Simulation summary

| Crystal | Symmetry | System | Functional | Remark | Electron mobility at 300 K (mean over directions) [cm²/(V s)] | Electron mobility at 300 K (in the strained plane, on average) [cm²/(V s)] | Electron mobility at 300 K (normal to the strained plane) [cm²/(V s)] | Hole mobility at 300 K (mean over directions) [cm²/(V s)] | Hole mobility at 300 K (in the strained plane, on average) [cm²/(V s)] | Hole mobility at 300 K (normal to the strained plane) [cm²/(V s)] |
|---|---|---|---|---|---|---|---|---|---|---|
| HfZrS4 | P2/m | -2.4% biaxial strain in the (001) plane | PBEsol on HSE06 bands+SOC | doubtful | 44.97 | 53.50 | 27.91 | 36.03 | 45.58 | 16.93 |